Simulation summary

amorphous HfO2 with 6.7×10¹⁴ OH/cm², reaction C2H5* → C2H4 + H* at a full inhibitor layer of iodoethane (bound by EtI → C2H5* + I*; 1.7 per nm²), cell footprint 1.19 nm²; transition-state theory on HSE06-D3(BJ)//r²SCAN+rVV10 (remark: r2SCAN+rVV10 missed its lab check on layers' densities and losses; one patch of a glass that a learned potential made); log10 of the net turnover frequency in s⁻¹ at 150 °C, neglecting competing reactions: -12.4; log10 of the net turnover frequency in s⁻¹ at 250 °C, neglecting competing reactions: -7.6; log10 of the net turnover frequency in s⁻¹ at 350 °C, neglecting competing reactions: -4.2; log10 of the net turnover frequency in s⁻¹ at 450 °C, neglecting competing reactions: -1.8
amorphous Si3N4 surface with 4.3 NH2 nm⁻² and 4.3 NH nm⁻², reaction [C5H9O2]* + Ru(EtCp)2 → EtCp* + [C5H9O2]Ru(EtCp) (Ru(EtCp)2 = bis(ethylcyclopentadienyl)ruthenium) at a full inhibitor layer of pivalic acid (bound by tBuCOOH + NH2* → C5H9O2* + NH3; 3.4 per nm²), surface cell area 1.16 nm², p = 10 Pa; transition-state theory on ωB97M-V//r²SCAN+rVV10 (remark: not checked against measurements; from a constrained structure, not a true saddle; its edge-sharing tetrahedra may be unusually reactive; one patch of a glass that a learned potential made; other bonds change too; the final products' energy is unknown; the slab has a lower form; with estimated vibrations); log10 of the net turnover frequency in s⁻¹ at 150 °C, neglecting competing reactions: -105.3; log10 of the net turnover frequency in s⁻¹ at 250 °C, neglecting competing reactions: -85.5; log10 of the net turnover frequency in s⁻¹ at 350 °C, neglecting competing reactions: -72.0
bare Mo(110), reaction [CHO2]* + Mo(CO)6 → [CHO2]Mo(CO)5* + CO at a full inhibitor layer of HCOOH (bound by HCOOH → CHO2* + ½ H2; 7.2 per nm²), less one molecule per cell,, 1.54 nm² cell, gas at 10 Pa; transition-state theory on r²SCAN+rVV10 (remark: not checked against measurements; with estimated vibrations); log10 of the net turnover frequency in s⁻¹ at 150 °C, neglecting competing reactions: -10.3; log10 of the net turnover frequency in s⁻¹ at 250 °C, neglecting competing reactions: -8.7; log10 of the net turnover frequency in s⁻¹ at 350 °C, neglecting competing reactions: -7.6
clean Cu(111) surface, reaction [C6H5S]* + Hf(NMe2)4 → NMe2* + [C6H5S]Hf(NMe2)3 (Hf(NMe2)4 = tetrakis(dimethylamido)hafnium) at a full inhibitor layer of benzenethiol (bound by PhSH → C6H5S* + ½ H2; 5.4 per nm²), less one molecule per cell,, surface cell area 1.48 nm², p = 10 Pa; transition-state theory on rev-vdW-DF2//r²SCAN+rVV10 (remark: not checked against measurements; a higher saddle may lie on the way; an inhibitor lifts off the surface, over an unknown barrier; from a constrained structure, not a true saddle; with estimated vibrations); log10 of the net turnover frequency in s⁻¹ at 150 °C, neglecting competing reactions: -26.5; log10 of the net turnover frequency in s⁻¹ at 250 °C, neglecting competing reactions: -22.5; log10 of the net turnover frequency in s⁻¹ at 350 °C, neglecting competing reactions: -19.7